Calculated properties

Within ωB97M-V//ωB97X-D3(BJ), the gas-phase dissociative ionization e⁻ + SnMe2(vinyl) → SnMe(vinyl) + CH3⁺ + 2 e⁻ (remark: not checked against measurements) is found to have a thermochemical threshold Eth(0 K) of 11.33 eV.

the gas-phase dissociative ionization e⁻ + AsH2(OMe) → AsH2⁺ + OCH3 + 2 e⁻ was studied in CCSD(T)//ωB97X-D3(BJ) (remark: not checked against measurements), where its thermochemical threshold Eth(0 K) equals 12.22 eV.

the gas-phase dissociative electron attachment e⁻ + GaH2(NHMe) → GaH(NHMe)⁻ + H was studied in B2GP-PLYP-D3(BJ)//ωB97X-D3(BJ) (remark: not checked against measurements), where its thermochemical threshold Eth(0 K) equals 2.25 eV.

the gas-phase dissociative electron attachment e⁻ + SiMe3(OiPr) → SiMe3⁻ + OiPr was studied in ωB97M-V//ωB97X-D3(BJ) (remark: not checked against measurements), where its thermochemical threshold Eth(0 K) equals 4.24 eV.

Within PBE0-D3(BJ)//ωB97X-D3(BJ), the gas-phase ion-pair formation e⁻ + tBuNH2 → CH3C(CH2)(CH3)NH2⁺ (rearranged) + H⁻ + e⁻ (parent molecule: tert-butylamine) (remark: not checked against measurements) is found to have a thermochemical threshold Eth(0 K) of 8.42 eV.

Within PBE0-D3(BJ)//ωB97X-D3(BJ), dissociative electron ionisation of an isolated HCO molecule into CH⁺, atomic oxygen and 2 outgoing electrons (remark: not checked against measurements) is found to have a thermochemical threshold Eth(0 K) of 19.36 eV.

Within B2GP-PLYP-D3(BJ)//ωB97X-D3(BJ), dissociative electron attachment to gas-phase HfF₄(THF) yielding HfF₄⁻ and tetrahydrofuran (thf: tetrahydrofuran) (remark: not checked against measurements) is found to have a thermochemical threshold Eth(0 K) of 0.73 eV.

the gas-phase dissociative electron attachment e⁻ + ReO2Br → ReOBr + O⁻ was studied in PBE0-D3(BJ)//ωB97X-D3(BJ) (remark: not checked against measurements), where its thermochemical threshold Eth(0 K) equals 5.27 eV.

the gas-phase dissociative ionization e⁻ + W(iPr)Cl5 → WCl5⁺ + iPr + 2 e⁻ was studied in B2GP-PLYP-D3(BJ)//ωB97X-D3(BJ) (remark: not checked against measurements), where its thermochemical threshold Eth(0 K) equals 9.43 eV.

Within CCSD(T)//ωB97X-D3(BJ), dissociative electron ionisation of an isolated TaClBr molecule into TaBr⁺, atomic chlorine and 2 outgoing electrons (remark: not checked against measurements; a ground state's spin is unsure) is found to have a thermochemical threshold Eth(0 K) of 12.50 eV.

the gas-phase EI fragmentation pathway TiCl₂(NH₂)₂ + e⁻ → TiCl(NH₂)₂ + Cl⁺ + 2e⁻ was studied in ωB97M-V//ωB97X-D3(BJ) (remark: not checked against measurements), where its thermochemical threshold Eth(0 K) equals 17.06 eV.

Within r²SCAN-D4//ωB97X-D3(BJ), dissociative electron ionisation of an isolated PbBr₂ molecule into PbBr⁺, atomic bromine and 2 outgoing electrons (remark: not checked against measurements) is found to have a thermochemical threshold Eth(0 K) of 10.35 eV.

Within CCSD(T)//ωB97X-D3(BJ), the gas-phase EI fragmentation pathway WOS₂ + e⁻ → WS₂ + O⁺ + 2e⁻ (remark: not checked against measurements; some of this molecule's thresholds have a large triples correction; a ground state's spin is unsure) is found to have a thermochemical threshold Eth(0 K) of 20.09 eV.

the gas-phase ion-pair formation e⁻ + SeH(OMe) → Se(OMe)⁺ + H⁻ + e⁻ was studied in B2GP-PLYP-D3(BJ)//ωB97X-D3(BJ) (remark: not checked against measurements), where its thermochemical threshold Eth(0 K) equals 10.99 eV.

the gas-phase ion-pair formation e⁻ + MgMeCl → MgCl⁺ + CH3⁻ + e⁻ was studied in r²SCAN-D4//ωB97X-D3(BJ) (remark: not checked against measurements), where its thermochemical threshold Eth(0 K) equals 10.37 eV.

Within r²SCAN-D4//ωB97X-D3(BJ), the gas-phase dissociative electron attachment e⁻ + Se(NH2) → Se + NH2⁻ (remark: not checked against measurements) is found to have a thermochemical threshold Eth(0 K) of 2.20 eV.

Within r²SCAN-D4//ωB97X-D3(BJ), the gas-phase dissociative ionization e⁻ + SiMe(NEt2) → SiMe⁺ + NEt2 + 2 e⁻ (remark: not checked against measurements) is found to have a thermochemical threshold Eth(0 K) of 10.89 eV.

the gas-phase dissociative ionization e⁻ + SiF3(NHMe) → SiF2(NHMe)⁺ + F + 2 e⁻ was studied in B2GP-PLYP-D3(BJ)//ωB97X-D3(BJ) (remark: not checked against measurements), where its thermochemical threshold Eth(0 K) equals 14.19 eV.

the gas-phase dissociative electron attachment e⁻ + MgCl(NHtBu) → Mg(NHtBu) + Cl⁻ was studied in PBE0-D3(BJ)//ωB97X-D3(BJ) (remark: not checked against measurements), where its thermochemical threshold Eth(0 K) equals 1.23 eV.

Within CCSD(T)//ωB97X-D3(BJ), the gas-phase dissociative ionization e⁻ + BMe2(OSiH3) → BMe(OSiH3)⁺ + CH3 + 2 e⁻ (remark: not checked against measurements) is found to have a thermochemical threshold Eth(0 K) of 9.88 eV.

Within CCSD(T)//ωB97X-D3(BJ), the gas-phase dissociative ionization e⁻ + CoI(CO) → CoI + CO⁺ + 2 e⁻ (remark: not checked against measurements) is found to have a thermochemical threshold Eth(0 K) of 15.88 eV.

the gas-phase dissociative ionization e⁻ + Ir(cod) → Ir + cod⁺ + 2 e⁻ (cod: 1,5-cyclooctadiene) was studied in B2GP-PLYP-D3(BJ)//ωB97X-D3(BJ) (remark: not checked against measurements; includes a large, rough spin-orbit shift), where its thermochemical threshold Eth(0 K) equals 12.04 eV.

the gas-phase dissociative ionization e⁻ + CMe → C⁺ + CH3 + 2 e⁻ was studied in B2GP-PLYP-D3(BJ)//ωB97X-D3(BJ) (remark: not checked against measurements), where its thermochemical threshold Eth(0 K) equals 14.93 eV.

Within CCSD(T)//ωB97X-D3(BJ), the gas-phase dissociative ionization e⁻ + B(OEt)2 → B(OEt)⁺ + OEt + 2 e⁻ (remark: not checked against measurements; a structure keeps a stray imaginary mode) is found to have a thermochemical threshold Eth(0 K) of 12.38 eV.